DFT results

CaO2 (calcium peroxide) (C2/c, monoclinic), yttrium on the calcium site (YCa), 12.5% Y-doped | DFT (r2SCAN) | total spin magnetic moment of the cell 1 Bohr magnetons | largest atomic spin magnetic moment 0.228 Bohr magnetons